{"formula": "Ga4Al2N5P", "sg": "No. 8", "case": "Va(Ga)^{0} defect (site 3 of 4), cell size N_atoms = 36", "xc": "r2SCAN0", "remark": "doubtful", "computed widest gap near the Fermi level [eV]": 0.758, "net spin moment of the cell [μB]": 0.500, "largest spin moment on one atom [μB]": 0.587}
{"formula": "Ti2Rh6B", "sg": "No. 225", "case": "Zr(Ti) defect, substitution level 1/8", "xc": "r²SCAN", "density of states within about 0.4 eV of the Fermi level [states/eV per atom]": 0.536}
{"formula": "Sn2Pt2S5Se3", "sg": "Pm", "xc": "vdW-DF", "computed widest gap near the Fermi level [eV]": 0.663, "computed gap between filled and empty levels [eV]": 0.663}
{"formula": "MgTl2SnTe4", "sg": "I-42m", "case": "neutral Sn vacancy, 32-atom cell", "xc": "HSE", "mean outward shift of the defect site's first shell of neighbours [Å]": -0.622, "largest shift of a host atom [Å]": 3.150}
{"formula": "Au5Cu4Al", "sg": "No. 123", "case": "Hg(Au) defect (next to 2 Au and 8 Cu), substitution level 1/20", "xc": "GGA-PBEsol", "density of states within about 0.4 eV of the Fermi level [states/eV per atom]": 0.292}
{"formula": "(001)-oriented RhPt2Bi4 surface", "sg": "No. 12", "case": "d_slab = 6.1 Å", "xc": "r²SCAN", "surface energy [J/m²]": 0.88}
{"formula": "Mn4CuAl5", "sg": "No. 123", "xc": "r²SCAN", "formation energy [eV per atom]": -0.31}
{"formula": "(11-20)-oriented LaPdP surface", "sg": "No. 194", "case": "d_slab = 4.2 Å", "xc": "r2SCAN+SOC", "electron affinity [eV]": 3.01}
{"formula": "MgGa", "sg": "No. 2", "xc": "GGA-PBEsol", "lattice constant a [Å]": 5.499, "lattice constant b [Å]": 7.865, "lattice constant c [Å]": 7.954, "density [g/cm³]": 4.123, "mean distance to the nearest neighbour [Å]": 2.708, "shortest distance between two atoms [Å]": 2.615}
{"formula": "VW2", "sg": "No. 139", "xc": "PET-OMat-S (machine-learned potential)", "formation energy [eV per atom]": -0.09}
{"formula": "L12 TaIr3", "sg": "No. 221", "xc": "GGA-PBEsol", "bulk modulus [GPa]": 359}
{"formula": "(010)-oriented BaMg5Ga2 surface", "sg": "No. 71", "case": "d_slab = 12.2 Å", "xc": "mBEEF", "work function [eV]": 3.35}
{"formula": "Cd3Zn2SeTe4", "sg": "Imm2", "xc": "GGA-PBEsol", "transverse speed of sound in a polycrystal [km/s]": 1.732, "elastic Debye temperature [K]": 185.6}
{"formula": "Mn2Zn5", "case": "(001) thin film, ~10 Å slab cut parallel to the {11-23} planes of the hexagonal parent structure", "xc": "HSE", "remark": "not the ground state", "density of states within about 0.2 eV of the Fermi level [states/eV per atom]": 0.288, "spin polarisation near the Fermi level [%]": -12.73, "largest spin moment on one atom [μB]": 4.322}
{"formula": "Hf2MoPtSi2", "sg": "Pmc21", "xc": "HSE", "density of states within about 0.4 eV of the Fermi level [states/eV per atom]": 0.497}
{"formula": "hcp copper", "case": "In(Cu) defect, (0001)-oriented, in-plane biaxial strain of +1.5%, 1 of 36 sites doped", "xc": "rSCAN", "remark": "doubtful", "density of states within about 0.4 eV of the Fermi level [states/eV per atom]": 0.321}